First-principles data

compound & symmetry & system & functional & ⁶⁹Ga quadrupole coupling constant [MHz] & η$_Q$ & spin density integrated over the atom's Voronoi cell [electrons] & PAW-sphere s spin population of the atom [electrons] & integrated p spin density inside the atomic PAW sphere [electrons] & d-orbital spin population in the atom's PAW sphere [electrons] \\
\hline
wurtzite GaN & P63mc & B on Ga's site next to a vacancy of Ga, charge 0, spin 3/2, about C1 symmetry, nucleus: Ga with 4 N at 1.93 to 1.99 Å, 1.99 Å from the atom with the most spin & DFT-HSE06 & 16.3 & 0.46 & -0.007 & -0.006 & -0.011 & 0.007 \\